Crystal; Space group; Theory; Remark; TiSnSSe3–ZrSnSSe3 mixing energy (P3m1 endmembers as reference) [meV/atom]
ZrTiSn2S2Se6; Cm; r2SCAN+D3(BJ); doubtful: the cell and its end members may not have kept one structure; 2.413